Calculated properties

crystal; symmetry; system; theory; remark; isotropic ¹⁹³Ir hyperfine coupling a [MHz]
alpha-alumina; R3̄c, No. 167; Ir_{Al} center, charge +2, spin 1, about C1 symmetry, nucleus: Ir with 6 O at 1.87 to 1.98 Å, part of the defect and with the most spin; HSE06 hybrid DFT; "transition-metal guests' couplings missed their lab check; much of the isotropic part may be the PAW potential's error; the PAW potential made test molecules' isotropic parts too large; the orbital term is left out, and may be large; the isotropic part lacks core polarization; in a test radical the isotropic part was over 25% off the all-electron value"; -77.3
β-Si3N4; P63/m; Ir on Si's site, charge 0, spin 1/2, about Cs symmetry, nucleus: Ir with 5 N at 1.86 to 2.49 Å, part of the defect and with the most spin; PBEsol on HSE06 geometries; "transition-metal guests' couplings missed their lab check; much of the isotropic part may be the PAW potential's error; the PAW potential made test molecules' isotropic parts too large; the orbital term is left out, and may be large; the isotropic part lacks core polarization"; -23.3
alpha-quartz silica; -; Irᵢ center, charge 0, spin 1/2, about C1 symmetry, nucleus: Ir with 2 O at 1.97 to 2.11 Å and 1 Si at 2.25 Å, part of the defect and with the most spin; DD-PBE0 on HSE06 geometries; "transition-metal guests' couplings missed their lab check; much of the isotropic part may be the PAW potential's error; the PAW potential made test molecules' isotropic parts too large; the orbital term is left out, and may be large; the isotropic part lacks core polarization"; 296